PtTe (P63/mmc, no. 194)
functional: r2SCAN+rVV10, for the best-conducting or the mean polarisation
lowest plasmon energy (best-conducting or mean polarization): 12.90 eV

Ca2MgF6 (P312, no. 149)
functional: r2SCAN
mass per unit volume: 2.90 g/cm³
E_hull (compound itself excluded from the hull): 88 meV/atom
E_coh: 5.26 eV atom⁻¹